Calculated properties

HgSbP(11-20) surface (space group P3m1), 5.8 Å thick film
functional: HSE06
remark: doubtful: it includes the strain energy of another functional's geometry
surface energy: 0.2 J m-2